Calculated properties

We ran DD-PBE0 on HSE06 geometries on a defect pair of germanium-site aluminum and a vacant oxygen site in alpha-quartz germanium(IV) oxide (charge 0, spin 1/2, about C1 symmetry, nucleus: Ge with 3 O at 1.76 to 1.78 Å, with the most spin) (remark: the isotropic part lacks core polarization) and found that its isotropic hyperfine coupling A_iso of the ⁷³Ge nucleus is -660 MHz and its anisotropic ⁷³Ge hyperfine coupling constant b (A∥ = a + 2b) is -23.1 MHz.
When Si on Ge's site next to interstitial H in diamond-cubic Ge in Fd-3m (at the measured lattice, charge 0, spin 1/2, about C3v symmetry, nucleus: Ge with 1 H at 1.74 Å and 3 Ge at 2.41 to 2.42 Å, with the most spin) is calculated with r2SCAN on HSE06 geometries (remark: this charge is never the stable one; probably depends on the cell's size; the isotropic part lacks core polarization), the isotropic hyperfine coupling A_iso of the ⁷³Ge nucleus is -62.5 MHz and the anisotropic ⁷³Ge hyperfine coupling constant b (A∥ = a + 2b) is -11.9 MHz.